Computed values

According to DFT (PBEsol), La2MnCoSiGe (Pmm2) (1 + 1 superlattice) has a formation energy of -0.59 eV/atom.
At the DFT (PBE) level, Ga2InAlSb4 (P-4m2) (periodic 1/1 multilayer) shows a formation energy of -0.14 eV/atom.